Simulation summary

With DD-PBE0 on HSE06 geometries, we obtain for C on N's site next to Ca on Al's site in wurtzite AlN (space group P63mc) (charge -1, spin 1/2, about C3v symmetry, nucleus: Al with 4 N at 1.90 to 1.93 Å, 2.67 Å from the atom with the most spin) a quadrupole coupling constant C$_Q$(²⁷Al) of 4.12 MHz and a spin density integrated over the atom's Voronoi cell of 0.012 electrons. With DD-PBE0 on HSE06 geometries, we obtain for La on Al's site next to Zn on Al's site in alpha-Al2O3 (space group R-3c) (charge 0, spin 1/2, about C1 symmetry, nucleus: Al with 6 O at 1.85 to 1.96 Å, 1.9 Å from the atom with the most spin) a quadrupole coupling constant C$_Q$(²⁷Al) of 3.54 MHz and a spin density integrated over the atom's Voronoi cell of 0.001 electrons.